Simulation summary

PuSi3 (P4/mmm, no. 123) was studied in HSE06, where its calculated band gap equals 0.00 eV.
Within LDA, ScFe2Ga4 (I4/mmm, no. 139) is found to have a net moment of 0.48 μB/atom.
Within PBEsol+D3(BJ), ordered Zn0.75Hg0.25Se (Fmm2, no. 42) (Amm2 site ordering) (remark: doubtful: it includes the strain energy of another functional's geometry) is found to have an energy of formation of -0.41 eV/atom.
Within PBEsol, L11 PtCu (R-3m, no. 166) is found to have a density of states within about 0.2 eV of the Fermi level of 0.429 states/eV per atom and a mean Fermi velocity of 7.370 10⁵ m/s.
Fe2Pd9Cu (P4/mmm, no. 123) was studied in PBEsol, where its density equals 11.22 g/cm³, its mean distance to the nearest neighbour equals 2.679 Å, its lattice constant a equals 3.826 Å, its lattice constant c equals 11.45 Å and its mean distance from the Pd site to its 12 nearest neighbours equals 2.703 Å.
Ta2MoWCo8 (P-4m2) was studied in SevenNet-0 (machine-learned potential), where its bulk modulus equals 229 GPa.
Within WC, Cs2PbZn2S4 (C2/m, no. 12) is found to have a hole mass (harmonic mean over directions) of 1.178 m_e.
Co6GaAl5 (Cmmm) (-0.5% biaxial strain in the (001) plane) was studied in r2SCAN, where its calculated band gap equals 0.00 eV.
PdPt2SbTe (P2_1/m, no. 11) was studied in PET-OMat-S (machine-learned potential) (remark: without LO-TO splitting), where its top optical phonon equals 183 cm-1.
Ca2Pb3O8 (C2/m) was studied in HSE06, where its volume equals 15.2 Å³/atom.
Cs2MnI6 (Fm-3m, no. 225) was studied in r2SCAN, where its net moment equals 0.34 μB/atom.
CoNi12Au3 (P4/mmm, no. 123) was studied in r2SCAN, where its density of states within about 0.4 eV of the Fermi level equals 1.165 states/eV per atom, its spin polarisation near the Fermi level equals -73.40 % and its largest spin moment on one atom equals 2.126 μB.
YFeC2 (P4/nmm, no. 129) (in the unit cell of LuFeC2) was studied in r2SCAN (remark: doubtful), where its orbital moment of the most magnetic element equals 0.042 μB.
Cs2KHTe2O8 (C2/m, no. 12) was studied in G0W0+BSE, where its binding energy of the lowest direct exciton equals 2.463 eV, its energy of the lowest bright exciton equals 5.036 eV and its refractive index at 589 nm with excitons equals 1.606.
Within r2SCAN, lithium hexafluoromolybdate(IV) (Li2MoF6) (P312, no. 149) (-1% isotropic strain within the (0001) plane) is found to have a net moment of 0.22 μB/atom.
Cs2CuAuCl2Br4 (I4/mmm) (-3% uniaxial strain along [100]) was studied in MACE-MPA-0 (machine-learned potential), where its volume equals 34.5 Å³/atom.